DFT results

- Hf4RhHg [P4/mmm], (103) surface: GGA-PBEsol surface formation energy 1.78 J/m2